Simulation summary

## Ga2AlAsSb2 (Imm2), (010) surface, 8.5 Å film
DFT (PBEsol) results
VBM depth below vacuum: 4.71 eV

## SnGeSi2O8 (P1)
RPBE results
remark: doubtful
hole effective mass m_h* harmonically averaged over directions: 4.814 m_e

## Pb3S2Se (Imm2)
WC results
remark: doubtful: it includes the strain energy of another functional's geometry
formation energy per atom: -0.62 eV per atom

## monoclinic ZrTiGe2Si2 (100) (C2, monoclinic), 10.9 Å slab
DFT (r2SCAN) results
work function Φ: 4.02 eV